Relaxed structures from a DFT study of Co(CH2CHCH2)(CO)3 adsorbed on Co/Si-terminated CoSi(100) precovered with 5.1 CH3 per nm²

They can include metastable forms and reference structures, such as a clean host or a free molecule. Learned potentials proposed many of the starting structures, and made any amorphous part.

A slab (C14Co65H29O3Si64), relaxed in rev-vdW-DF2 with the first 64 atoms held:
175
Lattice="12.4992 0 0 0 12.4992 0 0 0 27.5" pbc="T T F"
Co 0 2.219 6
Co 6.25 2.219 6
Co 3.125 5.344 6
Co 9.374 5.344 6
Co 0 8.469 6
Co 6.25 8.469 6
Co 3.125 11.594 6
Co 9.374 11.594 6
Si 0.983 0 6.055
Si 7.232 0 6.055
Si 4.107 3.125 6.055
Si 10.357 3.125 6.055
Si 0.983 6.25 6.055
Si 7.232 6.25 6.055
Si 4.107 9.374 6.055
Si 10.357 9.374 6.055
Si 4.687 0.58 6.874
Si 10.937 0.58 6.874
Co 2.468 1.562 6.929
Co 8.718 1.562 6.929
Si 1.562 3.704 6.874
Si 7.812 3.704 6.874
Co 5.593 4.687 6.929
Co 11.842 4.687 6.929
Si 4.687 6.829 6.874
Si 10.937 6.829 6.874
Co 2.468 7.812 6.929
Co 8.718 7.812 6.929
Si 1.562 9.954 6.874
Si 7.812 9.954 6.874
Co 5.593 10.937 6.929
Co 11.842 10.937 6.929
Co 4.687 2.468 8.21
Co 10.937 2.468 8.21
Co 1.562 5.593 8.21
Co 7.812 5.593 8.21
Co 4.687 8.718 8.21
Co 10.937 8.718 8.21
Co 1.562 11.842 8.21
Co 7.812 11.842 8.21
Si 0.58 1.562 8.264
Si 6.829 1.562 8.264
Si 3.704 4.687 8.264
Si 9.954 4.687 8.264
Si 0.58 7.812 8.264
Si 6.829 7.812 8.264
Si 3.704 10.937 8.264
Si 9.954 10.937 8.264
Co 5.344 0 9.138
Co 11.594 0 9.138
Si 3.125 0.983 9.084
Si 9.374 0.983 9.084
Co 2.219 3.125 9.138
Co 8.469 3.125 9.138
Si 0 4.107 9.084
Si 6.25 4.107 9.084
Co 5.344 6.25 9.138
Co 11.594 6.25 9.138
Si 3.125 7.232 9.084
Si 9.374 7.232 9.084
Co 2.219 9.374 9.138
Co 8.469 9.374 9.138
Si 0 10.357 9.084
Si 6.25 10.357 9.084
Co 0.022 2.229 10.405
Co 6.277 2.222 10.405
Co 3.135 5.355 10.414
Co 9.391 5.363 10.405
Co 0.009 8.479 10.41
Co 6.256 8.481 10.429
Co 3.149 11.587 10.424
Co 9.398 11.599 10.41
Si 4.108 3.125 10.472
Si 10.361 3.125 10.472
Si 0.981 6.243 10.493
Si 7.23 6.256 10.502
Si 4.102 9.357 10.522
Si 10.36 9.381 10.486
Si 0.99 12.488 10.475
Si 7.241 12.491 10.479
Si 4.705 0.542 11.303
Si 10.961 0.556 11.303
Co 2.482 1.513 11.323
Co 8.746 1.507 11.346
Si 1.564 3.676 11.321
Si 7.842 3.685 11.303
Co 5.62 4.633 11.348
Co 11.844 4.655 11.342
Si 4.69 6.802 11.34
Si 10.928 6.82 11.317
Si 1.564 9.927 11.327
Si 7.829 9.946 11.309
Co 11.856 10.925 11.321
Co 2.481 7.771 11.367
Co 8.707 7.833 11.373
Co 5.596 10.914 11.382
Co 4.724 2.429 12.521
Co 10.965 2.448 12.533
Co 1.553 5.57 12.578
Co 7.873 5.602 12.583
Co 4.703 8.703 12.645
Co 10.97 8.748 12.573
Co 7.865 11.821 12.564
Co 1.601 11.853 12.563
Si 6.833 1.579 12.727
Si 0.57 1.574 12.781
Si 9.975 4.633 12.776
Si 3.675 4.701 12.757
Si 6.85 7.734 12.845
Si 0.586 7.763 12.782
Si 3.707 10.917 12.884
Si 9.996 10.946 12.853
Co 2.276 3.042 13.382
Co 8.491 3.05 13.4
Co 5.364 6.142 13.41
Co 11.594 6.174 13.403
Co 2.223 9.282 13.434
Si 3.217 0.907 13.541
Si 6.322 10.202 13.501
Co 5.41 12.429 13.507
Co 11.648 12.397 13.498
Si 9.525 0.917 13.593
Si 6.394 4.029 13.571
Si 9.468 7.175 13.586
Co 8.53 9.33 13.604
Si 0.1 10.316 13.593
Si 0.133 4.033 13.729
Si 3.213 7.13 13.751
C 6.211 11.565 15.114
C 2.75 1.694 15.236
C 8.813 1.66 15.222
H 2.402 2.792 15.191
H 8.435 2.756 15.16
H 5.305 5.739 15.226
H 11.425 6.192 15.152
C 10.33 6.561 15.217
H 2.041 9.298 15.195
C 9.184 9.588 15.241
C 0.965 9.713 15.23
C 5.745 4.681 15.261
H 5.598 7.939 15.404
O 5.657 0.09 15.504
C 11.746 0.093 15.484
H 7.958 1.112 15.633
C 12.248 3.759 15.594
C 2.725 6.728 15.574
H 4.941 4.065 15.688
H 9.782 5.724 15.671
H 1.651 6.899 15.739
H 0.373 8.928 15.719
H 11.475 1.107 15.799
H 1.95 1.169 15.773
H 3.665 1.732 15.843
H 11.169 3.803 15.804
H 2.934 5.667 15.781
Co 7.071 10.096 15.77
H 0.289 12.414 15.788
H 0.128 2.783 15.925
H 10.424 7.408 15.908
H 1.061 10.593 15.881
H 9.614 1.726 15.97
H 6.59 4.762 15.961
O 10.056 9.619 16.036
H 11.103 11.868 16.006
H 0.258 4.543 16.179
H 4.357 9.925 16.235
H 3.298 7.349 16.283
H 7.84 7.41 16.332
C 5.967 8.477 16.285
C 5.284 9.632 16.737
C 7.243 8.197 16.797
C 7.834 11.033 17.079
H 7.513 8.462 17.82
H 5.388 9.978 17.767
O 8.253 11.72 17.905
